DFT results

Ca2CdTeO6 (space group R3) was studied in r2SCAN-L, where its volume equals 13 Å³/atom.

Within LDA, MgZn5S4Se2 (space group P3m1) (remark: doubtful: it includes the strain energy of another functional's geometry) is found to have a formation energy of -0.9 eV/atom.

GeH3Cl (space group Cmc21) (at p = 3 GPa) was studied in r2SCAN+D3(BJ) (remark: without LO-TO splitting), where its highest zone-center phonon frequency equals 2282 cm-1.

VSi2 (space group Fddd) ((100) in-plane biaxial strain of -1.5%, no out-of-plane cell relaxation) was studied in GGA-PBEsol (remark: without LO-TO splitting), where its highest zone-center phonon frequency equals 506 cm-1.

MgCuInS3 (space group Cm) was studied in evGW0@r2SCAN, where its theoretical band gap equals 1.4 eV.

Within HISS, Ca2RhCuGa (space group Imm2) (at p = 0.5 GPa) is found to have a density of states within about 0.2 eV of the Fermi level of 0.350 states/eV per atom.

Within MS1, MnFeSn2 (space group Fm-3m) is found to have a net magnetic moment of 1.6 μB/atom.

Within SG4, Sr3CaSO3 (space group Pm-3m) (remark: doubtful: the cell and its end members may not have kept one structure) is found to have an energy of mixing from Sr3CaO4 and Sr3CaS4 in the Pm-3m structure of 256.1 meV/atom.

LaPdSn2Si (space group I4mm) was studied in PET-MAD-S 1.6 (machine-learned potential), where its lowest optical phonon at the zone centre (negative if imaginary) equals 68.58 cm⁻¹.

Within GGA-PBEsol, NaLiCdO2 (space group P3m1) (-3% biaxial strain parallel to (11-20)) (remark: without LO-TO splitting) is found to have a highest zone-center phonon frequency of 502 cm-1.

rhombohedral perovskite KNbO3 (strained +1.5% in shear between [11-20] and [1-100]) was studied in SevenNet-l3i5 (machine-learned potential), where its energy relative to the unstrained cell equals 0.532 meV/atom and its shear stress equals 0.835 GPa.

Within r²SCAN, Mo3As2P (space group R32) is found to have a density of 8.319 g/cm³, a mean distance to the nearest neighbour of 2.504 Å, a lattice constant a of 5.742 Å, a lattice constant c of 9.827 Å, a mean distance from P to its 6 nearest neighbours of 2.496 Å and a mean distance from As to its 6 nearest neighbours of 2.532 Å.

HfZrB4 (space group Pmmm) (1 + 1 superlattice) was studied in LDA, where its theoretical band gap equals 0.0 eV.

Ba2Ga4Te3Se5 (space group Pm) was studied in GGA-PBEsol, where its mean electron effective mass equals 0.32 m_e.

Within GGA-PBEsol, La2SSe2 (space group Immm) is found to have a mean electron effective mass of 0.65 m_e.

Within TM, CdHgZn4S4Se2 (space group Cm) (remark: doubtful: it includes the strain energy of another functional's geometry) is found to have an energy of mixing from HgZn2S2Se and CdZn2S2Se in the Imm2 structure of -0.260 meV/atom.

ZnAl2O4 spinel (uniaxial strain ∥ [111]: -0.75%) was studied in PET-OMat-S (machine-learned potential), where its energy relative to the unstrained cell equals 0.581 meV/atom and its uniaxial stress, positive in tension equals -2.516 GPa.

YPtP2 (space group I-4m2) was studied in HSE, where its density of states within about 0.2 eV of the Fermi level equals 0.242 states/eV per atom, its mean Fermi velocity equals 8.308 10⁵ m/s, its shear modulus (Hill average) equals 71.08 GPa, its Young's modulus (Hill average) equals 181.3 GPa, its elastic constant C11 equals 192.1 GPa and its elastic constant C12 equals 86.47 GPa.

Within rVV10, LuAlBr6 (space group C2) is found to have a bulk modulus of 17 GPa.

Within r2SCAN+D3(BJ), Cu2SnGaP4 (space group I-4) is found to have a formation energy of -0.1 eV/atom.

Within GGA-PBEsol, Al2NP (space group P3m1) is found to have a shear modulus (Hill average) of 53.60 GPa, a Young's modulus (Hill average) of 139.5 GPa, an elastic constant C11 of 188.1 GPa, an elastic constant C12 of 70.20 GPa, an elastic constant C13 of 78.25 GPa and an elastic constant C33 of 227.8 GPa.

Within r²SCAN, Mg2HgZnSe4 (space group P-4m2) (remark: doubtful) is found to have a lattice thermal conductivity along the c axis at 300 K of 0.812 W/(m K).

HfNbTa2Ge2 (space group Cmcm) was studied in MACE-MPA-0 (machine-learned potential), where its bulk modulus equals 177 GPa.

In4PSb3 (space group P3m1) was studied in LDA, where its volume equals 31 Å³/atom.